{"compound": "Al2O3 (amorphous, 7.2 surface F per nm²)", "system": "C atom (in CF; bonded to F, and to O and Al of the surface) of reacted CF2 (split into CF (on Al and O) and F (on Al)), adsorption density 0.90 nm⁻²", "method": "HSE06 ΔSCF on r2SCAN+rVV10 geometries", "remark": "its lab check passed, but had no case like this; one small patch, and a learned potential made the glass; the surface is metastable, as it has a lower form; other products may be lower; less sure, as electrons probably drifted into a level that the hole pulls down", "core-level C 1s binding energy (from the vacuum level of the adsorbate-free surface, calibrated to one measured line) [eV]": 296.26}
{"compound": "a-SiO2 with 2.1 OSiMe3/nm² and 2.1 OH/nm²", "system": "C atom (in C2H4O; bonded to H, O and C, and to C of the surface) of reacted MeCHO (turned into C3H7O (with CH3 from the slab, on Si)), adsorption density 0.69 nm⁻²", "method": "HSE06 ΔSCF on r2SCAN+rVV10 geometries", "remark": "its lab check passed, but had no case like this; one small patch, and a learned potential made the glass; the surface is metastable, as it has a lower form; other products may be lower", "core-level C 1s binding energy (from the vacuum level of the adsorbate-free surface, calibrated to one measured line) [eV]": 291.37}
{"compound": "bare anatase TiO2(101)", "system": "C atom (bonded to H, N and C; one of 2 alike) of intact adsorbed pyridine, coverage 0.86 per nm²", "method": "r2SCAN ΔSCF on r2SCAN+rVV10 geometries", "core-level C 1s binding energy (from the vacuum level of the adsorbate-free surface, calibrated to one measured line) [eV]": 291.35}
{"compound": "clean AlN(10-10)", "system": "C atom (in C4H10AlO; bonded to 3 H and Al) of reacted AlMe2(OiPr) (split into C4H10AlO (on Al and N) and CH3 (on Al)), adsorption density 0.59 nm⁻²", "method": "PBEsol ΔSCF on r2SCAN+rVV10 geometries", "remark": "its lab check passed, but had no case like this; other products may be lower", "core-level C 1s binding energy (from the vacuum level of the adsorbate-free surface, calibrated to one measured line) [eV]": 288.81}
{"compound": "β-Si3N4 (0001) surface without adsorbates", "system": "C atom (in C4F5; bonded to F and 2 C; one of 2 alike) of reacted octafluorocyclobutane (split into C4F5 (on N and Si) and 3 × F (on Si)), adsorption density 0.67 nm⁻²", "method": "PBEsol ΔSCF on r2SCAN+rVV10 geometries", "remark": "its lab check passed, but had no case like this; the surface is metastable, as it has a lower form; other products may be lower; less sure, as electrons probably drifted into a level that the hole pulls down", "core-level C 1s binding energy (from the vacuum level of the adsorbate-free surface, calibrated to one measured line) [eV]": 293.72}
{"compound": "GaN(10-10), with one F on each top Ga and one H on each top N", "system": "C atom (in C8H25HfN4; bonded to 3 H and N; one of 8 alike) of reacted Hf(NMe2)4 (turned into C8H25HfN4 (with H from the slab, on F)), adsorption density 1.01 nm⁻²", "method": "PBEsol ΔSCF on r2SCAN+rVV10 geometries", "remark": "its lab check passed, but had no case like this; other products may be lower", "core-level C 1s binding energy (from the vacuum level of the adsorbate-free surface, calibrated to one measured line) [eV]": 291.27}
{"compound": "(-111)-oriented monoclinic HfO2 after surface hydroxylation (2.3 × 10¹⁴ terminal and 2.3 × 10¹⁴ bridging OH groups/cm²)", "system": "C atom (in C12H30N4W; bonded to N and 3 C; C-N 1.51 Å, C-C 1.53 to 1.54 Å) of reacted W(NtBu)2(NMe2)2 (turned into C12H31N4OW (with OH from the slab, on Hf and O)), adsorption density 0.57 nm⁻²", "method": "PBEsol ΔSCF on r2SCAN+rVV10 geometries", "remark": "its lab check passed, but had no case like this; other products may be lower", "core-level C 1s binding energy (from the vacuum level of the adsorbate-free surface, calibrated to one measured line) [eV]": 290.64}
{"compound": "bare wurtzite ZnO(10-10)", "system": "C atom (in C2H5; bonded to 3 H and C) of the adsorbed product of the step ZnEt2 → ZnEt* + Et*, coverage 0.75 per nm²", "method": "HSE06 ΔSCF on r2SCAN+rVV10 geometries", "remark": "its lab check passed, but had no case like this; the product may have lower forms", "core-level C 1s binding energy (from the vacuum level of the adsorbate-free surface, calibrated to one measured line) [eV]": 289.35}